DFT results

r2SCAN+U+rVV10 predicts that orthorhombic VScO2Cl2 in Pmm2, orthorhombic has an electron mass parallel to the b-axis of 2.2 m0 and an electron effective mass along a of 2.5 m0.
r2SCAN meta-GGA predicts that tetragonal CrScSr2AsO3 in P4/nmm, tetragonal has a density of states at the Fermi level of 0.23 per eV per atom.
HSE06 hybrid DFT predicts that rhombohedral PuCe3Li3S8 in R-3m, rhombohedral has a theoretical direct gap Eg^dir of 1.47 eV.
r2SCAN meta-GGA predicts that tetragonal MoMgO4 in I41/amd, tetragonal has an energy separation ΔE to the next valence band of 0.00 eV.
r2SCAN meta-GGA gives the 99Ru Mössbauer resonance in tetragonal Pt3RuSc4 in I4/mmm, tetragonal a ruthenium isomer shift referenced to metallic ruthenium of -0.20 mm/s, a Mössbauer quadrupole coupling of ruthenium of 0.01 mm/s, a Vzz at the Ru nucleus of 0.098 ×10²¹ V/m² and a Ru quadrupolar asymmetry parameter ηQ of 0.00.
r2SCAN shifted to the HSE06 gap predicts that monoclinic TaAg3O4 in C2/c, monoclinic has a theoretical offset of the absorption onset above the band gap of 0.62 eV, a photon energy at which the direct absorption coefficient reaches 10 μm⁻¹ of 3.22 eV, an optical absorption coefficient for vertical transitions at a wavelength of 589 nm of 0.00 per μm and an ideal solar conversion efficiency of a 0.5 micron thick PV cell without phonon-assisted absorption of 8.3 %.
r2SCAN meta-GGA gives monoclinic NpK3Cs2O6 in C2/m, monoclinic a distance between the nearest neptunium and oxygen atoms of 2.02 angstrom, a distance between the nearest potassium and oxygen atoms of 2.64 angstrom and a distance between the nearest cesium and oxygen atoms of 2.97 angstrom.
r2SCAN meta-GGA gives Pt2AgAu in R3m a ΔHf of -0.01 eV atom⁻¹.